At the B3LYP-D4/C-PCM level, the first intermediate (INT1) of H$_3$PO$_4$-promoted hydrolytic Si–N scission in the SiN_x model cluster Si(NHSiH$_3$)(NH$_2$)$_2$-NHSiH$_3$ in water (3 further explicit waters, etchant at 1 mol/L, associative path; at this point: adduct) shows a length of the Si–N bond to the leaving group of 1.730 Å, a length of the new Si-O bond of 1.918 Å and an angle between the newly formed bond and the leaving-group bond of 93 deg. At the B3LYP-D4/C-PCM level, the first transition state in the aqueous cleavage of the Si-N bond of SiF-NH at a corner of the cage Si4(NH)6, whose other corners bear H (a cluster model of silicon nitride) by water (3 further explicit waters, in pure water, associative path; at this point: Si-O forms and 3 H transfers) shows a length of the Si–N bond to the leaving group of 1.813 Å, an imaginary frequency magnitude of 569 1/cm, an interatomic distance r(Si-O) for the developing bond of 1.781 Å and a ∠(forming bond, bond to LG) of 87 deg. According to B3LYP-D4/C-PCM, the silicon nitride cluster model Si(NH$_2$)$_3$-N(SiH$_3$)$_2$ at the first transition state of its H$_2$SO$_4$-facilitated Si–N hydrolysis in water (3 further explicit waters, etchant at 1 mol/L, its parts already together, associative path; at this point: Si-O forms) has a length of the Si–N bond to the leaving group of 1.698 Å, an imaginary frequency magnitude of 96 1/cm, an interatomic distance r(Si-O) for the developing bond of 2.471 Å and a ∠(forming bond, bond to LG) of 85 deg. According to B3LYP-D4/C-PCM, the first intermediate in the aqueous cleavage of the Si-N bond of SiF3-NHSiH3 (a cluster model of silicon nitride) by H3PO4 (3 further explicit waters, etchant at 1 mol/L, associative path; at this point: adduct) has a length of the Si–N bond to the leaving group of 1.708 Å, a length of the new Si-O bond of 1.704 Å and an angle between the newly formed bond and the leaving-group bond of 124 deg. At the B3LYP-D4/C-PCM level, the second transition state in the aqueous cleavage of the Si-N bond of Si(NH2)3-N(CH3)SiH3 (a cluster model of SiCN) by acid hydrolysis with H3O⁺ (3 further explicit waters, etchant at 1 mol/L, associative path; at this point: H transfer) shows a length of the Si–N bond to the leaving group of 1.779 Å and an imaginary frequency magnitude of 389 1/cm. According to B3LYP-D4/C-PCM, the second intermediate in the aqueous cleavage of the Si-N bond of Si(NH2)F2-N(SiH3)2 (a cluster model of silicon nitride) by water (3 further explicit waters, in pure water, associative path; at this point: adduct) has a length of the Si–N bond to the leaving group of 1.732 Å, a length of the new Si-O bond of 1.672 Å and an angle between the newly formed bond and the leaving-group bond of 125 deg. At the B3LYP-D4/C-PCM level, the third transition state in the aqueous cleavage of the Si-N bond of Si(NH2)2(OH)-NHSiH3 (a cluster model of silicon nitride) by water (helped by H2PO4⁻) (3 further explicit waters, etchant at 1 mol/L, associative path; at this point: Si-O forms) shows a length of the Si–N bond to the leaving group of 1.735 Å, an imaginary frequency magnitude of 77 1/cm, an interatomic distance r(Si-O) for the developing bond of 2.637 Å and a ∠(forming bond, bond to LG) of 175 deg. At the B3LYP-D4/C-PCM level, the first intermediate in the aqueous cleavage of the Si-N bond of Si(OH)3-NHBH2 (a cluster model of SiBN) by HF with H3O⁺ (3 further explicit waters, etchant at 1 mol/L, its parts already together, associative path; at this point: adduct) shows a length of the Si–N bond to the leaving group of 1.749 Å, a length of the new Si-F bond of 1.685 Å and an angle between the newly formed bond and the leaving-group bond of 96 deg. At the PBE0-D3(BJ) level, gaseous Si(NiPr2)(OMe)3 shows a Si-N bond distance, center to ligand of 1.693 Å, a Si-O bond distance, center to ligand of 1.637 Å, a partial charge on the central Si from IAO population analysis of 1.72 e and a QTAIM charge on the central Si of 3.24 e. At the B3LYP-D4/C-PCM level, the first transition state in the aqueous cleavage of the Si-N bond of Si(NH2)3-NHCH3 (a cluster model of SiCN) by acid hydrolysis with H3O⁺ (3 further explicit waters, etchant at 1 mol/L, associative path; at this point: Si-O forms) shows a length of the Si–N bond to the leaving group of 1.915 Å, an imaginary frequency magnitude of 113 1/cm, an interatomic distance r(Si-O) for the developing bond of 2.364 Å and a ∠(forming bond, bond to LG) of 171 deg. At the B3LYP-D4/C-PCM level, the fourth intermediate in the aqueous cleavage of the Si-N bond of Si(NH2)2(OH)-NHSiH3 (a cluster model of silicon nitride) by water (3 further explicit waters, in pure water, associative path; at this point: adduct) shows a length of the Si–N bond to the leaving group of 2.057 Å. At the B3LYP-D4/C-PCM level, the first intermediate (INT1) of H$_3$PO$_4$-promoted hydrolytic Si–N scission in the SiN_x model cluster Si(NH$_2$)$_2$(OH)-NH$_2$ in water (3 further explicit waters, etchant at 1 mol/L, associative path; at this point: adduct) shows a length of the Si–N bond to the leaving group of 1.965 Å. At the B3LYP-D4/C-PCM level, the fifth transition state in the aqueous cleavage of the Si-N bond of Si(NH2)3-NHSi(CH3)3 (a cluster model of SiCN) by water (helped by H3PO4) (3 further explicit waters, etchant at 1 mol/L, associative path; at this point: H transfer) (remark: the vibrations don't confirm a saddle) shows a length of the Si–N bond to the leaving group of 1.746 Å and an imaginary frequency magnitude of 24 1/cm. At the B3LYP-D4/C-PCM level, the first intermediate on the Si–N cleavage pathway for NH$_2$O⁻ attack on the SiN_x model cluster Si(NH$_2$)$_3$-NHSiH$_3$ in water (3 further explicit waters, etchant at 1 mol/L, associative path; at this point: adduct) shows a length of the Si–N bond to the leaving group of 1.778 Å, a length of the new Si-O bond of 1.830 Å and an angle between the newly formed bond and the leaving-group bond of 82 deg. According to B3LYP-D4/C-PCM, the second intermediate in the aqueous cleavage of the Si-N bond of Si(CH3)(NH2)2-NHSiH3 (a cluster model of SiCN) by HF2⁻ (3 further explicit waters, etchant at 1 mol/L, associative path; at this point: adduct) has a length of the Si–N bond to the leaving group of 1.869 Å, a length of the new Si-F bond of 1.739 Å and an angle between the newly formed bond and the leaving-group bond of 88 deg. At the B3LYP-D4/C-PCM level, the second transition state in the aqueous cleavage of the Si-N bond of Si(NHSiH3)3-NH2 (a cluster model of silicon nitride) by HF2⁻ with NH4⁺ (3 further explicit waters, etchant at 1 mol/L, its parts already together, associative path; at this point: Si-N breaks) shows a length of the Si–N bond to the leaving group of 2.794 Å and an imaginary frequency magnitude of 91 1/cm. According to B3LYP-D4/C-PCM, the second transition state in the aqueous cleavage of the Si-N bond of Si(NH2)(OH)2-NH2 (a cluster model of silicon nitride) by water (3 further explicit waters, in pure water, associative path; at this point: H transfer) has a length of the Si–N bond to the leaving group of 1.958 Å and an imaginary frequency magnitude of 745 1/cm. According to B3LYP-D4/C-PCM, the fourth transition state in the aqueous cleavage of the Si-N bond of SiF3-NH2 (a cluster model of silicon nitride) by HF (3 further explicit waters, etchant at 1 mol/L, associative path; at this point: Si-N breaks and 3 H transfers) has a length of the Si–N bond to the leaving group of 2.785 Å and an imaginary frequency magnitude of 179 1/cm. According to B3LYP-D4/C-PCM, the fifth intermediate in the aqueous cleavage of the Si-N bond of Si(NH2)3-NHSi(OH)3 (a cluster model of silicon nitride) by acid hydrolysis with H3O⁺ (3 further explicit waters, etchant at 1 mol/L, associative path; at this point: adduct) has a length of the Si–N bond to the leaving group of 2.040 Å, a length of the new Si-O bond of 1.671 Å and an angle between the newly formed bond and the leaving-group bond of 91 deg. At the B3LYP-D4/C-PCM level, the fifth transition state in the aqueous cleavage of the Si-N bond of Si(NHSiH3)2(NH2)-NH2 (a cluster model of silicon nitride) by water (helped by H3PO4) (3 further explicit waters, etchant at 1 mol/L, associative path; at this point: Si-O breaks) shows a length of the Si–N bond to the leaving group of 1.931 Å and an imaginary frequency magnitude of 61 1/cm. According to B3LYP-D4/C-PCM, the fourth transition state in the aqueous cleavage of the Si-N bond of Si(OH)3-NHSi(CH3)3 (a cluster model of SiCN) by F⁻ (3 further explicit waters, etchant at 1 mol/L, associative path; at this point: Si-N breaks) has a length of the Si–N bond to the leaving group of 2.317 Å and an imaginary frequency magnitude of 136 1/cm. According to ωB97X-D3(BJ), the gas-phase reaction Si(CH3)2(N(CH3)2)2 + Si(CH3)(OSiH3)3 → Si(CH3)3(N(CH3)2) + Si(OSiH3)3(N(CH3)2) (second reactant: a molecular model of a methyl; surface modeled: a low-k organosilicate) has a length of the first reactant's silicon–nitrogen bond undergoing reaction of 1.73 Å, a Mayer bond order in reactant 1 of the Si–N bond involved in the reaction of 1.09, a first reactant's Hirshfeld charge on silicon of 0.43 e, a reacting Si-C bond distance in reactant 2 of 1.84 Å, a Mayer bond order in reactant 2 of the Si–C bond involved in the reaction of 1.22 and a second reactant's Hirshfeld charge on the reaction-site silicon atom of 0.57 e. At the B3LYP-D4/C-PCM level, the second transition state for cleavage of the Si–N bond in the SiCN cluster model Si(CH$_3$)$_2$(NH$_2$)-NHSiH$_3$ by OH⁻ in water (3 further explicit waters, etchant at 1 mol/L, associative path; at this point: Si-N breaks and H transfer) shows a length of the Si–N bond to the leaving group of 2.091 Å and an imaginary frequency magnitude of 1102 1/cm. According to B3LYP-D4/C-PCM, the second intermediate in the aqueous cleavage of the Si-N bond of Si(NH2)2-NH in the ring Si(NH2)2NH(SiH2NH)3 (a cluster model of silicon nitride) by HF (3 further explicit waters, etchant at 1 mol/L, associative path; at this point: adduct) has a length of the Si–N bond to the leaving group of 1.874 Å, a length of the new Si-F bond of 1.745 Å and an angle between the newly formed bond and the leaving-group bond of 87 deg. At the B3LYP-D4/C-PCM level, the fourth intermediate in the aqueous cleavage of the Si-N bond of Si(NH2)2(OH)-NHSiH3 (a cluster model of silicon nitride) by HF with H3O⁺ (3 further explicit waters, etchant at 1 mol/L, its parts already together, associative path; at this point: adduct) shows a length of the Si–N bond to the leaving group of 1.956 Å, a length of the new Si-F bond of 1.704 Å and an angle between the newly formed bond and the leaving-group bond of 88 deg. According to B3LYP-D4/C-PCM, the first intermediate on the Si–N cleavage pathway for H$_2$PO$_4$⁻ attack on the SiN_x model cluster Si(NH$_2$)$_3$-NHSiH$_3$ in water (3 further explicit waters, etchant at 1 mol/L, associative path; at this point: adduct) has a length of the Si–N bond to the leaving group of 1.740 Å, a length of the new Si-O bond of 1.768 Å and an angle between the newly formed bond and the leaving-group bond of 90 deg. According to B3LYP-D4/C-PCM, the second transition state (TS2) for breaking the Si-N bond of the Si3N4 model cluster Si(NH$_2$)$_3$-N(SiH$_3$)$_2$ with NH$_3$ in water (3 further explicit waters, etchant at 1 mol/L, associative path; at this point: Si-N forms) has a length of the Si–N bond to the leaving group of 1.812 Å, an imaginary frequency magnitude of 124 1/cm, an interatomic distance r(Si-N) for the developing bond of 2.547 Å and a ∠(forming bond, bond to LG) of 170 deg. According to B3LYP-D4/C-PCM, the intermediate in the aqueous cleavage of the Si-N bond of Si(OH)2-NH in the ring Si(OH)2NH(SiH2NH) (a cluster model of silicon nitride) by F⁻ (3 further explicit waters, etchant at 1 mol/L, associative path; at this point: adduct) has a length of the Si–N bond to the leaving group of 1.897 Å, a length of the new Si-F bond of 1.732 Å and an angle between the newly formed bond and the leaving-group bond of 173 deg. At the B3LYP-D4/C-PCM level, the first transition state in the aqueous cleavage of the Si-N bond of Si(OH)2-NH in the ring Si(OH)2NH(SiH2NH)3 (a cluster model of silicon nitride) by HF (3 further explicit waters, etchant at 1 mol/L, associative path; at this point: Si-F forms) shows a length of the Si–N bond to the leaving group of 1.706 Å, an imaginary frequency magnitude of 149 1/cm, an interatomic distance r(Si-F) for the developing bond of 2.384 Å and a ∠(forming bond, bond to LG) of 84 deg. According to ωB97X-D3(BJ), the reactant complex of the gas-phase ligand exchange Cu(iPr-amd) + SiH2Cl2 → CuCl + SiH2ClN(C(CH3)(NCH(CH3)2))(CH(CH3)2) (singlet; iPr-amd: N,N'-diisopropylacetamidinate) has a Si–N separation for the bond created by the reaction of 3.66 Å and a Si-N MBO (bond formed on reaction) of 0.05. At the B3LYP-D4/C-PCM level, the fourth intermediate in the aqueous cleavage of the Si-N bond of Si(NHSiH3)(NH2)2-NHSiH3 (a cluster model of silicon nitride) by acid hydrolysis with H3O⁺ (3 further explicit waters, etchant at 1 mol/L, associative path; at this point: adduct) shows a length of the Si–N bond to the leaving group of 2.018 Å, a length of the new Si-O bond of 1.651 Å and an angle between the newly formed bond and the leaving-group bond of 92 deg. According to ωB97X-D3(BJ), the ligand-exchange pathway from SiH$_2$I$_2$ + SiH$_3$N(CH$_3$)$_2$ to SiHI$_2$N(CH$_3$)$_2$ + SiH$_4$ in the gas phase has a length of the newly formed Si–N bond in the first product of 1.70 Å, a MBO(Si–N) for the new bond in the first product of 1.25, a Si Hirshfeld charge (first product) of 0.29 e, a d(Si–H) of the new bond in the second product of 1.48 Å, a Si–H Mayer bond order in the second product (new bond) of 0.96 and a Si Hirshfeld charge (product 2) of 0.29 e.